formula & system & theory & remark & result \\
\hline
clean (100) surface of tungsten & one impact of a neutral 25 eV He atom, incident along the normal, on a line that passes 0.35 Å from W 1.5 Å below the top and 1.87 Å from W 3.1 Å below the top, slab at 0 K, depths below the host's highest atom, negative above it & r2SCAN molecular dynamics & one trajectory, not a mean & slab kinetic energy at 0.4 fs 0.00 eV; slab kinetic energy at 2.3 fs 0.00 eV; slab kinetic energy at 4.1 fs 0.00 eV; slab kinetic energy at 6.1 fs 0.00 eV; slab kinetic energy at 8.1 fs 0.00 eV; slab kinetic energy at 10.2 fs 0.08 eV \\
bare Pt(111) & one impact of a neutral 6.8 eV Xe atom, incident at 45° from the normal, on a line that passes 0.89 Å from Pt at the top and 1.11 Å from Pt at the top, slab at 0 K, depths below the host's highest atom, negative above it & r2SCAN molecular dynamics & one trajectory, not a mean & slab kinetic energy at 118.7 fs 0.86 eV; slab kinetic energy at 141.7 fs 2.39 eV; slab kinetic energy at 200.7 fs 1.48 eV; slab kinetic energy at 229.4 fs 1.15 eV; slab kinetic energy at 258.1 fs 1.38 eV; slab kinetic energy at 315.9 fs 1.57 eV \\